First-principles data

SevenNet-l3i5 (machine-learned potential) run on La₃Ag₂NiGaSn₂ [Amm2] finished: bulk elastic modulus = 53 GPa
HSE06+D3(BJ) run on W₂ReS₃Se₃ [Cm] finished: computed VBM–CBM gap = 0.00 eV
HSE06 run on Sr-Rh-Ag compound Sr₄RhAg [C2/c], (001) face, slab thickness = 11.5 Å finished: work function Φ = 2.47 eV
r2SCAN run on YbAuIn [P-62m], (10-10) surface, 13.5 Å film finished: surface formation energy = 1.07 J m⁻²